Computed values

Ni$_{3}$V (P6$_{3}$/mmc) by SevenNet-l3i5 (machine-learned potential) => elastic stiffness constant C$_{44}$ 38.28 GPa, Poisson's ratio from the Hill-averaged bulk and shear moduli 0.386, aggregate compressional wave velocity V$_{P}$ 5.604 km/s, speed of sound (shear waves, polycrystal) 2.415 km/s, θ$_{D}$^el 364.7 K